Computed values

With DD-r2SCANH, we obtain for MnAlSi (space group #123) a calculated bandgap energy of 0.57 eV. Calculations on the (112̄2) surface of rhenium monosilicide (space group #187) with r²SCAN yield a work function φ of 4.99 eV.